Computed values

Calculations on a (001)-oriented slab of MnSe (about 8 Å thick, with Zn for the outermost Mn) with PW91 yield a magnetization M of 0.74 μB/atom.
Calculations on the (110) surface of cubic RuFe [Pm3̄m, #221] (8.4 Å film) with PBE yield a magnetization M of 1.50 μB/atom.
Calculations on a sheet of CrBr3 [R-3] (2 layers) with PBE yield a magnetization M of 0.75 μB/atom.
Calculations on the (111) surface of Fe [Im-3m] (12.7 Å film) with LDA yield a magnetization M of 1.93 μB/atom.
Calculations on Hf5TiCr2N8 [I4/mmm] with PBEsol (remark: doubtful: a reported test of magnetic order or of stability may not show what is said of it) yield a magnetization M of 0.32 μB/atom.
Calculations on the (010) surface of orthorhombic CoFe₂ [Cmmm, #65] (11.8 Å film) with LDA yield a magnetization M of 2.26 μB/atom.
Calculations on trigonal ReW₃S₆Se₂ [P3m1, #156] with PBE+D3(BJ) yield a magnetization M of 0.04 μB/atom.
With AM05, we obtain for MgTiCu2 [P4/mmm] a magnetization M of 0.10 μB/atom.
With PBE, we obtain for a (110)-oriented slab of Na₂HgO₂ (about 7 Å thick, with Cu for the outermost Hg) a magnetization M of 0.13 μB/atom.
Calculations on the (110) surface of monoclinic CoCu₂ [C2/m, #12] (4.7 Å film) with r²SCAN yield a magnetization M of 0.67 μB/atom.
Calculations on the (0001) surface of Mn3Sn [P63/mmc] (8.5 Å film) with PW91 yield a magnetization M of 1.72 μB/atom.
With PBE, we obtain for tetragonal TiAu₃ [I4/mmm, #139] a magnetization M of 0.08 μB/atom.